Calculations on the reaction Ru(C6H6)(tmm)* → Ru(CH2C(CH)CH2)(C6H6)* + H* on Ru(0001) precovered with 12.6 O per nm² (1.59 nm² cell, tmm: trimethylenemethane) with rev-vdW-DF2 (remark: this method missed its lab check on clean surfaces' barriers; the barrier may be too low, as DFT didn't follow the whole path; any barrier to entering the layer is left out) yield an energy of the transition state relative to the gas-phase reactant of 0.13 eV.